formula & space group & case & functional & remark & result \\
\hline
zircon-type O$_4$SiZr & - & zirconium vacancy (VZr), spin magnetic moments of 1 and 0 μB in charge states -3 and -4, respectively & HISS & one charge is never the lowest (negative U); the carrier changes its orbital on the way; such barriers missed their lab check, and real ones can be far lower & classical capture barrier from the configuration-coordinate curves (electron capture at charge -3) 1.72 eV; Marcus capture barrier (electron capture at charge -3) 1.72 eV; Marcus capture barrier (hole capture at charge -4) 0.12 eV \\
antiferrodistortive O$_3$SrTi & - & molybdenum-for-titanium substitution (MoTi), spin magnetic moments of 0 and 1 μB in charge states +2 and +1, respectively & r2SCAN meta-GGA & depends on the cell's size; may include a distortion of the host itself; from an extrapolated curve; such barriers missed their lab check, and real ones can be far lower & classical capture barrier from the configuration-coordinate curves (electron capture at charge +2) 0.06 eV; Marcus capture barrier (electron capture at charge +2) 0.06 eV; Marcus capture barrier (hole capture at charge +1) 0.60 eV \\
zincite (OZn) & - & arsenic-for-zinc substitution (AsZn), spin magnetic moments of 0 and 1 μB in charge states +3 and +2, respectively & r2SCAN meta-GGA & one charge is never the lowest (negative U); such barriers missed their lab check, and real ones can be far lower & classical capture barrier from the configuration-coordinate curves (hole capture at charge +2) 0.00 eV \\
Si-I & - & silicon-boron pair (Si$_{i}$–B$_{Si}$), spin magnetic moments of 0 and 1 μB in charge states +1 and 0, respectively & r2SCAN meta-GGA & one charge is never the lowest (negative U); such barriers missed their lab check, and real ones can be far lower & classical capture barrier from the configuration-coordinate curves (hole capture at charge 0) 0.00 eV \\
cubic BN & - & zinc replacing boron, N↑ − N↓ equivalent to 1 μB at q = 0 and 0 μB at q = -1 & r2SCAN meta-GGA & from an extrapolated curve; such barriers missed their lab check, and real ones can be far lower & classical capture barrier from the configuration-coordinate curves (hole capture at charge -1) 0.16 eV \\
quartz (O$_2$Si) & P3$_2$21 & tin-phosphorus pair (SnSi–PSi), M$_{tot}$ = 1 μ_B at q = 0, M$_{tot}$ = 0 μ_B at q = -1, metastable state at q = 0 & r2SCAN meta-GGA & one vibration describes it poorly; such barriers missed their lab check, and real ones can be far lower & classical capture barrier from the configuration-coordinate curves (electron capture at charge 0) 0.20 eV; Marcus capture barrier (electron capture at charge 0) 0.09 eV; Marcus capture barrier (hole capture at charge -1) 0.98 eV \\
α-Al$_2$O$_3$ & R$\bar{3}$c & hydrogen-hafnium pair (H$_{i}$–Hf$_{Al}$), spin magnetic moments of 1 and 0 μB in charge states +1 and 0, respectively & r2SCAN meta-GGA & one charge is never the lowest (negative U); such barriers missed their lab check, and real ones can be far lower & classical capture barrier from the configuration-coordinate curves (electron capture at charge +1) 1.50 eV; Marcus capture barrier (electron capture at charge +1) 1.44 eV; classical capture barrier from the configuration-coordinate curves (hole capture at charge 0) 0.14 eV; Marcus capture barrier (hole capture at charge 0) 0.09 eV \\
HfSiO4 & I41/amd & Bi on Hf's site, net spin 0 μB at charge +1 and 1 μB at charge 0 & HSE06 hybrid DFT & such barriers missed their lab check, and real ones can be far lower & classical capture barrier from the configuration-coordinate curves (hole capture at charge 0) 0.24 eV; Marcus capture barrier (hole capture at charge 0) 0.16 eV \\
4H-CSi & P6$_3$mc & magnesium-boron pair (MgSi–BSi), both on k sites of Si, spin moment 2 μB in charge state -1 and 1 μB in charge state -2 & HISS & the spin is unsure; from an extrapolated curve; such barriers missed their lab check, and real ones can be far lower & classical capture barrier from the configuration-coordinate curves (electron capture at charge -1) 1.83 eV; classical capture barrier from the configuration-coordinate curves (hole capture at charge -2) 0.57 eV \\
wurtzite AlN & P6$_3$mc & vacancy-carbon pair (VAl–CN), spin magnetic moments of 1 and 0 μB in charge states +3 and +2, respectively & r2SCAN meta-GGA & it has rearranged away from the named sites; the same atoms are lower as another defect; an unsure charge correction; such barriers missed their lab check, and real ones can be far lower & classical capture barrier from the configuration-coordinate curves (hole capture at charge +2) 0.06 eV; Marcus capture barrier (hole capture at charge +2) 0.07 eV \\
rutile O$_2$Ti & - & copper-for-titanium substitution (CuTi), M$_{tot}$ = 5 μ_B at q = +2, M$_{tot}$ = 4 μ_B at q = +1, metastable state at q = +1 & HISS & the same atoms are lower as another defect; depends on the cell's size; the host also self-traps holes; from an extrapolated curve; such barriers missed their lab check, and real ones can be far lower & classical capture barrier from the configuration-coordinate curves (hole capture at charge +1) 0.05 eV; Marcus capture barrier (hole capture at charge +1) 0.04 eV \\
ordered Hf$_{0.5}$Zr$_{0.5}$O$_2$ & Pc & sulfur-for-oxygen substitution (SO), O position, neighbour shell 2 Hf + 1 Zr averaging 2.11 Å, spin moment 1 μB at q = +3, 0 μB at q = +2, metastable at q = +3 & HSE06 hybrid DFT & one charge is never the lowest (negative U); from an extrapolated curve; such barriers missed their lab check, and real ones can be far lower & classical capture barrier from the configuration-coordinate curves (electron capture at charge +3) 2.15 eV \\
cubic C & Fd$\bar{3}$m & vacancy-boron pair (VC–BC), spin magnetic moments of 2 and 1 μB in charge states -1 and -2, respectively & HISS & the pair isn't bound at some charges; from an extrapolated curve; such barriers missed their lab check, and real ones can be far lower & classical capture barrier from the configuration-coordinate curves (electron capture at charge -1) 1.50 eV \\
bixbyite In$_2$O$_3$ & Ia$\bar{3}$ & osmium-for-indium substitution (OsIn), at the In site with 6 O neighbors (average distance 2.19 Å), spin moment 2 μB in the +3 charge state and 3 μB in the +2 charge state, with the +2 charge state in a metastable structure & DD-r²SCAN & the host also self-traps holes; such barriers missed their lab check, and real ones can be far lower & classical capture barrier from the configuration-coordinate curves (hole capture at charge +2) 0.02 eV; Marcus capture barrier (hole capture at charge +2) 0.01 eV \\
zincblende Si$_{0.5}$Ge$_{0.5}$ & - & hydrogen-carbon pair (H$_{i}$–C$_{Si}$), ordered-alloy cell, N↑ − N↓ equivalent to 0 μB with defect charge +1 and 1 μB with defect charge 0 & HSE06 hybrid DFT & the same atoms are lower as another defect; such barriers missed their lab check, and real ones can be far lower & classical capture barrier from the configuration-coordinate curves (hole capture at charge 0) 0.00 eV; Marcus capture barrier (hole capture at charge 0) 0.01 eV \\
monoclinic O$_2$Zr & P2$_1$/c & chlorine-for-oxygen substitution (ClO), O site surrounded by 3 Zr atoms averaging 2.09 Å away, m$_{tot}$(q = +2) = 1 μB, m$_{tot}$(q = +1) = 0 μB & HSE06 hybrid DFT & one charge is never the lowest (negative U); the host also self-traps holes; from an extrapolated curve; such barriers missed their lab check, and real ones can be far lower & classical capture barrier from the configuration-coordinate curves (hole capture at charge +1) 0.14 eV; Marcus capture barrier (hole capture at charge +1) 0.15 eV \\